Simulation summary

Crystal  Case  Functional  Remark  Result
gaseous Sc(SiH3)3⁻  doublet, anion of: tris(silyl)scandium  ωB97X-D3(BJ)  -  ZPVE 1.866 eV
the bcc W(110) / about 10 Å of melt-quenched W2N / bcc W(110) junction  the lowest in energy of 3 small samples, listed from the bottom up, close-packed rows parallel  RPBE  the same calculation in r2SCAN missed its lab check; a learned potential made the glass; the film has reacted with the leads  rigid W_sep at the weakest rigid cut 4.77 J/m^2; relaxed work of separation at the weakest rigid cut 2.39 J/m^2; unrelaxed Wad, lower W/W₂N 5.59 J/m^2; rigid W_sep of the interface between W₂N and upper W 6.00 J/m^2
amorphous InGaZnO4 (cooled at 3 K/ps)  O atom (of a hydroxyl; neighbours Zn at 2.00 Å (which has 5 O), Zn at 2.05 Å (4 O), In at 2.21 Å (5 O); H at 1.001 Å; 1.0 Å from the defect) at interstitial H (charge +1; as a hydroxyl; nearest metals Zn at 2.4 Å, Zn at 2.4 Å, In at 2.5 Å, Ga at 2.6 Å and Ga at 2.9 Å)  r2SCAN ΔSCF  a learned potential made the glass; includes a lasting rearrangement of the glass; without the cell's charged background, about 0.2 eV higher per unit of positive charge  EB(O 1s) − ⟨EB(O 1s, defect-free film)⟩ 1.31 eV
atomic H adsorbed on bare ZrN(100)  coverage 0.73 per nm²  vdW-DF2  the same calculation in r2SCAN+rVV10 missed its lab check  binding energy to the surface (negative if bound) -2.79 eV; adsorption energy with respect to 1/2 H₂(g) -0.35 eV